Computed values

Crystal; Space group; Case; Theory; Remark; Result
rutile TiO2; P42/mnm, tetragonal; F–F defect pair (F_O–F_O), charge +1, spin 1/2, about C1 symmetry, nucleus: Ti with 6 O at 2.01 to 2.04 Å, with the most spin; PBEsol on HSE06 geometries; "not checked against measurements; this charge is never the stable one"; ⁴⁷Ti QCC 12.2 MHz
monoclinic HfO2; -; S–Ti defect pair (S_O–Ti_Hf), charge -1, spin 1/2, on the O site with 3 Hf at a mean 2.08 Å, about C1 symmetry, nucleus: Ti with 5 O at 1.91 to 2.20 Å and 1 S at 2.31 Å, part of the defect and with the most spin; HSE06 hybrid DFT; not checked against measurements; "⁴⁷Ti QCC 48.7 MHz; EFG asymmetry parameter η 0.80"